Computed values

At the r²SCAN level, the (110) facet of Ti3Ni5 [#123] (4.3 Å thick film) shows a work function φ of 4.22 eV.

At the GW (G0W0 from r²SCAN) level, the point defect Al_Sb× in In3AlP3Sb [#6] (supercell of 32 atoms) (remark: doubtful: the k-points may have missed a band edge, or a crossing of bands) shows a theoretical maximum bandgap in the neighbourhood of the Fermi energy of 0.522 eV and a theoretical energy gap between occupied and unoccupied states of 0.522 eV.

According to r²SCAN, the point defect Re_Pt in Cu3Au-type TiPt3 (1 of 24 replaced) has a DOS within ~0.4 eV of EF of 0.454 states/eV per atom.

According to PET-MAD-S 1.6+D3(BJ) (machine-learned potential), AgIn2SbTe2 [#36] (remark: without LO-TO splitting) has a top zone-centre optical mode of 191 cm⁻¹.